{"compound": "trigonal YPd2AlGa2 intermetallic", "space_group": "No. 164", "method": "DFT (PBEsol)", "(ρλ)_ab [10⁻¹⁶ Ω m²]": 10.17, "c-axis resistivity–mean free path product [10⁻¹⁶ Ω m²]": 13.71, "ν (Hill average)": 0.340, "speed of sound (longitudinal, polycrystalline) [km s⁻¹]": 4.614, "shear sound speed (polycrystalline) [km s⁻¹]": 2.272, "Debye temperature ΘD from the average sound velocity [K]": 293.4}
{"compound": "orthorhombic Hf2N2Se", "space_group": "No. 71", "method": "PET-MAD-S 1.6 (machine-learned potential)", "arithmetic mean of the Voigt and Reuss shear moduli [GPa]": 63.14, "VRH-averaged elastic modulus E [GPa]": 162.3, "ν (Hill average)": 0.285, "speed of sound (longitudinal, polycrystalline) [km s⁻¹]": 4.884, "shear sound speed (polycrystalline) [km s⁻¹]": 2.678, "Debye temperature ΘD from the average sound velocity [K]": 342.4}
{"compound": "D019 YMg3", "space_group": "P63/mmc", "method": "DFT (PBEsol)", "near-Fermi-level density of states (DOS, window half-width ≈ 0.2 eV) [states/eV per atom]": 0.843}
{"compound": "monoclinic Cs2NaGaI4 (cesium sodium gallium iodide)", "space_group": "No. 10", "method": "r2SCAN+SOC", "volume per atom [Å³ per atom]": 45.7}
{"compound": "tetragonal RuPt2Al3 intermetallic", "space_group": "No. 123", "method": "DFT (LDA)", "calculated band gap Eg [eV]": 0.00}
{"compound": "trigonal In3As2S", "space_group": "No. 164", "method": "DFT (PBEsol)", "remark": "without LO-TO splitting", "highest phonon wavenumber at q = 0 (without LO–TO splitting) [cm^-1]": 182}
{"compound": "tetragonal ZrSi2Ge", "space_group": "No. 139", "method": "DFT (PBEsol)", "c-axis resistivity–mean free path product [10⁻¹⁶ Ω m²]": 9.682}
{"compound": "2H-vanadium(IV) sulfide", "method": "hybrid DFT (HSE06)", "magnetization M [Bohr magnetons per atom]": 0.33}
{"compound": "orthorhombic Y2CoRu3P4 (yttrium cobalt ruthenium phosphide)", "space_group": "No. 21", "system": "+1% biaxial strain parallel to (001)", "method": "DFT (r2SCAN)", "largest Co–ligand distance in the first coordination shell [angstrom]": 2.297, "(001) out-of-plane strain [%]": -0.472}
{"compound": "tetragonal CdAg2SiTe4", "space_group": "No. 121", "method": "DFT (PBEsol)", "calculated smallest direct gap [eV]": 0.222}
{"compound": "MgRhN", "space_group": "P4/mmm", "method": "r2SCAN+D3(BJ)-ATM", "near-Fermi-level density of states (DOS, window half-width ≈ 0.4 eV) [states/eV per atom]": 0.533}
{"compound": "trigonal WTaSi2C4", "space_group": "No. 156", "method": "AM05", "calculated band gap Eg [eV]": 0.00}
{"compound": "tetragonal Mg2TeH2", "space_group": "No. 139", "method": "DFT (LDA)", "near-Fermi-level density of states (DOS, window half-width ≈ 0.2 eV) [states/eV per atom]": 0.128}
{"compound": "orthorhombic Al3Ir3TiHf2Mg3", "space_group": "No. 44", "system": "+1.5% biaxial strain parallel to (001)", "method": "DFT (r2SCAN)", "frequency of the lowest Γ-point optical mode (negative values denote imaginary frequencies) [cm^-1]": 77.52, "orientationally averaged electronic relative permittivity εr,∞": 17.53, "directionally averaged long-wavelength refractive index": 4.187}
{"compound": "monoclinic Sr2CP2ClBr", "space_group": "No. 8", "method": "DFT (PBEsol)", "E_form [eV atom⁻¹]": -1.10}
{"compound": "orthorhombic Na2BrCl", "space_group": "No. 65", "method": "AM05", "remark": "without LO-TO splitting", "highest phonon wavenumber at q = 0 (without LO–TO splitting) [cm^-1]": 197}
{"compound": "tetragonal B2AsN", "space_group": "No. 115", "method": "PBEsol+D3(BJ)", "energy of mixing ΔE_mix (reference states: BN and BAs, both in space group F-43m) [meV/atom]": 708.8}
{"compound": "tetragonal LiAg2AsSe4", "space_group": "No. 82", "method": "DFT (r2SCAN)", "E_form [eV atom⁻¹]": -0.35}
{"compound": "tetragonal BaAl2GaSi (barium aluminum gallium silicide)", "space_group": "No. 107", "method": "DFT (r2SCAN)", "frequency of the lowest Γ-point optical mode (negative values denote imaginary frequencies) [cm^-1]": 105.1}
{"compound": "tetragonal HgCd2ZnTe4 (mercury cadmium zinc telluride)", "space_group": "No. 82", "method": "DFT (LDA)", "E_form [eV atom⁻¹]": -0.31}
{"compound": "orthorhombic CaYSn2 intermetallic", "space_group": "No. 38", "method": "BEEF-vdW", "near-Fermi-level density of states (DOS, window half-width ≈ 0.2 eV) [states/eV per atom]": 0.655, "⟨vF⟩ [10⁵ m/s]": 3.783}
{"compound": "rhombohedral Sr2ZnAl intermetallic", "space_group": "No. 160", "method": "DFT (PBEsol)", "remark": "doubtful", "intraband plasma energy for polarisation parallel to the c axis [eV]": 3.604}
{"compound": "trigonal CaMn2As2 (calcium manganese arsenide)", "space_group": "No. 164", "method": "DFT (r2SCAN)", "remark": "not the ground state", "E_form [eV atom⁻¹]": -0.80}
{"compound": "Y4HfZrZn6", "space_group": "C2/m", "method": "DFT (r2SCAN)", "near-Fermi-level density of states (DOS, window half-width ≈ 0.4 eV) [states/eV per atom]": 0.815}
{"compound": "orthorhombic TaNbN2 (tantalum niobium nitride)", "space_group": "No. 25", "method": "WC", "remark": "doubtful: it includes the strain energy of another functional's geometry", "E_form [eV atom⁻¹]": -1.33}
{"compound": "monoclinic Cd2Hg2Se3Te", "space_group": "No. 6", "system": "-0.75% biaxial strain parallel to (100)", "method": "hybrid DFT (HSE06)", "calculated smallest direct gap [eV]": 0.330}
{"compound": "tetragonal FeCoNi2 intermetallic", "space_group": "No. 123", "method": "hybrid DFT (HSE06)", "calculated band gap Eg [eV]": 0.00}
{"compound": "tetragonal Ga4PAs2Sb", "space_group": "No. 82", "system": "-1% uniaxial strain parallel to [110]", "method": "SevenNet-0 (machine-learned potential)", "volume per atom [Å³ per atom]": 24.1}
{"compound": "tetragonal Co8Al3C (cobalt aluminum carbide)", "space_group": "No. 89", "method": "DFT (LDA)", "remark": "doubtful: it includes the strain energy of another functional's geometry", "E_form [eV atom⁻¹]": 0.15}
{"compound": "tetragonal Ag5Sn2 intermetallic", "space_group": "No. 123", "method": "hybrid DFT (HSE06)", "calculated band gap Eg [eV]": 0.00}
{"compound": "trigonal In6N2P3As", "space_group": "No. 156", "method": "MACE-MPA-0 (machine-learned potential)", "E_form [eV atom⁻¹]": -0.01}
{"compound": "rhombohedral ZnO (zinc monoxide)", "space_group": "No. 160", "method": "hybrid DFT (HSE06)", "E_form [eV atom⁻¹]": -1.54, "expt.": "ZnO (zincite, P63mc): formation enthalpy -348.3 kJ/mol (298 K)"}